Q: What does LDA give for Mg$_2$SnSiN$_4$ (space group I$\bar{4}$) (ε$_{biax}$ = -1.5% in the (100) plane)?
A: The conduction-band effective mass is 0.28 mₑ.

Task: estimate the PBEsol result for In$_4$GaAlP$_6$ (space group Cm).
Answer: conduction-band effective mass 0.09 mₑ

Q: What does SCAN give for CaCO$_3$ (space group Pnma) (under biaxial strain of +2.4% in the (001) plane, other dimensions fixed)?
A: The conduction-band effective mass is 1.20 mₑ.

Task: estimate the GLLB-SC result for CaMg$_3$H$_8$ (space group Immm) (under an applied pressure of 3 GPa).
Answer: conduction-band effective mass 0.64 mₑ

Q: What does GFN1-xTB (tight binding) give for SnSi$_7$C$_8$ (space group R3m) (under biaxial strain of +1% in the (0001) plane, other dimensions fixed)?
A: The conduction-band effective mass is 0.71 mₑ.

Q: What does PBEsol give for LiRuN (space group P63mc) (remark: doubtful)?
A: The conduction-band effective mass is 1.54 mₑ.

Task: estimate the PBE result for Ag$_2$ClF (space group P4/mmm).
Answer: conduction-band effective mass 0.33 mₑ

Q: What does PBEsol give for Ga2AlN3 (space group P-3m1) (at 8 GPa)?
A: The conduction-band effective mass is 0.28 mₑ.